DFT results

| Compound | System | Method | Remark | Result |
|---|---|---|---|---|
| m-HfO₂ (110) slab in vacuum (P21/c, 8 cation layers) | after adsorption of 3 NH₃ per 38 Å² on each of the two surfaces | r2SCAN on r2SCAN+rVV10 geometries | not checked against measurements; some molecules are loosely bound and turn easily; sensitive to the arrangement of H | absolute electrostatic potential energy difference between the vacuum regions on either side of the slab 0.01 eV |
| free-standing (010) slab of polar orthorhombic (Pca21) Hf₀.₅Zr₀.₅O₂ with 6 cation layers | polar axis: c, ordering: alternate Hf and Zr planes, adsorbate loading per face: 1 HF per 27 Å² | PBEsol on r2SCAN+rVV10 geometries | not checked against measurements; sensitive to the arrangement of H | absolute electrostatic potential energy difference between the vacuum regions on either side of the slab 0.00 eV |
| unsupported (100) nanosheet comprising 6 cationic layers of antipolar Pbca-ZrO₂ | top and bottom surfaces each with 2 HCl added per 27 Å², Miller indices of the 10.1 × 5.3 × 5.1 Å cell | r2SCAN on r2SCAN+rVV10 geometries | not checked against measurements; sensitive to the arrangement of H | absolute electrostatic potential energy difference between the vacuum regions on either side of the slab 0.01 eV |
| a free-standing (001) film of 6 cation layers cut from brookite (Pbca) TiO2 | indexed on a 9.2 × 5.4 × 5.1 Å cell, with 1 H2O taken up on each face per 50 Å² cell | LDA on r2SCAN+rVV10 geometries | not checked against measurements; sensitive to the arrangement of H | absolute electrostatic potential energy difference between the vacuum regions on either side of the slab 0.00 eV |
| free-standing (110) film of 10 cation layers cut from zinc blende (F-43m) AlN | orientation referred to a 4.4 Å × 4.4 Å × 4.4 Å cell, 2×2 periodic cell, after adsorption of 3 HF per 54 Å² on each face | r2SCAN on r2SCAN+rVV10 geometries | not checked against measurements; sensitive to the arrangement of H | absolute electrostatic potential energy difference between the vacuum regions on either side of the slab 0.00 eV |
| freestanding Ga₂O₃ membrane with (100) faces and 6 cation layers, taken from the β polymorph (C2/m) | orientation referred to a 12.2 Å × 3.0 Å × 5.8 Å cell, 2×1 periodic cell, after adsorption of 2 HF per 35 Å² on each face | LDA on r2SCAN+rVV10 geometries | not checked against measurements; sensitive to the arrangement of H | absolute electrostatic potential energy difference between the vacuum regions on either side of the slab 0.01 eV |
| freestanding (110)-oriented rutile GeO₂ (P42/mnm) film 4 cation layers thick | 2×1 supercell, 2 × (NH substituted for O) per 36 Å² cell on each surface | r2SCAN+rVV10 | not checked against measurements; sensitive to the arrangement of H | absolute electrostatic potential energy difference between the vacuum regions on either side of the slab 0.01 eV; ionisation energy change ΔIE from the bare film (bulk band-edge reference, two-face average) -2.12 eV |